Computed values

Formula & Case & Functional & Remark & Result \\
\hline
amorphous HfO2 with 6.7 OH per nm² & surface Hf atom (bonded to 6 O, and to O of the adsorbate; 2.3 Å below the adsorbate-free surface's top heavy atom; one of 2 alike) beside intact adsorbed acetone, coverage 0.84 per nm² & r2SCAN ΔSCF on r2SCAN+rVV10 geometries & its lab check passed, but had no case like this; one small patch, and a learned potential made the glass; a bond of the surface opens; less sure for a transition metal in a compound & Hf 4f7/2 binding energy shift relative to the substrate peak 0.39 eV; initial-state contribution to the Hf 4f7/2 core-level shift relative to the substrate peak 0.22 eV; final-state term of ΔE$_{B}$(Hf 4f7/2) relative to the substrate peak 0.17 eV \\
α-cristobalite SiO$_{2}$(101) with 4.9 Q³ silanols/nm² & Hf atom (in Cl3H2HfO3Zr; bonded to 2 O and 3 Cl) of the adsorbed product of the step Zr-O-H* + HfCl4 → Zr-O-HfCl3* + HCl (earlier: ZrCl4 binds at O-H and loses Cl as HCl, then H2O replaces the grafted group's Cl with OH, releasing HCl (three times)), adsorption density 0.61 nm⁻² & PBEsol ΔSCF on r2SCAN+rVV10 geometries & not checked against measurements; the product may have lower forms; less sure for a transition metal in a compound & ΔE$_{B}$(Hf 4f7/2) relative to Hf bound to 4 Cl in HfCl$_{4}$(g) -1.27 eV \\